compound	system	theory	remark	binding energy (positive if bound) relative to interstitial F 3.2 Å into the amorphous SiO2 (Fermi level at the VBM of 4H-SiC) [eV]	binding energy (positive if bound) relative to interstitial F 3.2 Å into the amorphous SiO2 (Fermi level at mid-gap of 4H-SiC) [eV]
an O vacancy with added F near the interface of SiO2 on the polar faces of 4H-SiC	0.9 Å into the amorphous SiO2 from interface 1, the Si face, (0001), of 4H-SiC against SiO2	r²SCAN	one site in one model; not checked against measurements	5.35	2.74